crystal	space group	case	theory	calculated energy gap of the photodiode's absorbing layer [eV]
SrLaGa3O7	Cmm2	wavelength: 193, thickness: 1200, diameter: 40, bias: 3, gap: HSE06, bands: semilocal	HSE06, with r²SCAN's spin-orbit correction	5.04